DFT results

[SG4] Ag3BiSe4 in P-43m: bulk modulus K = 54 GPa